## Ta₄N₅ (space group #87), H interstitial (Hᵢ), lowest-energy site, H coordinated by 1 N
r²SCAN results
Bader charge on H: 0.48 e
volume of the H atom's Bader basin: 2.2 Å³

## H_i in a-In-W-Zn-O (In:W:Zn = 3:1:2), q = 0, d(H–Zn) = 1.81 Å, d(H–In) = 2.29 Å, d_min(H···O) = 2.32 Å
r²SCAN results
remark: a learned potential made the glass
Bader charge on H: -0.13 e

## O vacancy holding one H in amorphous Ga-Sn oxide (Ga:Sn = 1:1), q = 0, H–Sn = 1.83 and 2.16 Å, nearest O at 2.76 Å from H
r²SCAN results
remark: a learned potential made the glass
Bader charge on H: -0.36 e